Co(0001) (clean surface), ordered monolayer of the alcohol C8H18O (R-OH → RO* + ½ H2, R = octyl), 4.76 molecules per nm², 1 per cell by r2SCAN+rVV10 on rev-vdW-DF2 geometries (remark: not checked against measurements; uncertain by about 0.2 μB) => coating-induced spin moment change of the ferromagnetic slab 0.4 μB per molecule